{"formula": "triclinic AlAsGeSr₂", "sg": "#2", "case": "Si incorporated on the Ge sublattice (SiGe), 1 in 6", "xc": "SevenNet-l3i5 (machine-learned potential)", "substitution energy E_sub [eV]": 0.50}
{"formula": "monoclinic Al₃As₅Ga₂(010) surface", "sg": "#8", "case": "8.0 Å film", "xc": "r²SCAN+D3(BJ)", "electron affinity [eV]": 4.06}
{"formula": "tetragonal BaS₄Sr₃(110) surface", "sg": "#123", "case": "15.2 Å film", "xc": "PBEsol+D3(BJ)", "ionisation energy [eV]": 4.05}
{"formula": "triclinic In₇P₄Sb₃", "sg": "#1", "case": "neutral antisite Sb on the P sublattice (SbP) (site 4 of 4), 28-atom cell, from the pure elements", "xc": "PET-MAD-S 1.6 (machine-learned potential)", "E_f [eV]": 0.37}